* rhombohedral NbAl3O6 (R-3m): DFT-r2SCAN calculated least direct gap 0.07 eV